Calculations on the zirconium titanate(001) surface in P2/c (slab thickness = 12.7 Å) with DFT (PBEsol) yield an E_vac − E_VBM of 6.14 eV.

With DFT (PBE), we obtain for a Ta dopant on a Hf site (Ta_Hf) in HfVO4 in Cmmm (1 of 4 replaced) (remark: doubtful) an electronic DOS in a window of about ±0.4 eV centered on the Fermi energy of 0.451 states/eV per atom and a spin polarisation near the Fermi level of 99.84 %.

Calculations on the ilmenite cadmium metastannate(0001) surface in R-3 (slab thickness = 5.0 Å) with vdW-DF2 yield an E_vac − E_CBM of 4.42 eV.

Calculations on PdNiGe2 in Pmn21 with PET-OMat-S (machine-learned potential) yield an isotropic shear modulus μ (Hill approximation) of 43.23 GPa and a Young's modulus (Voigt–Reuss–Hill average) of 116.0 GPa.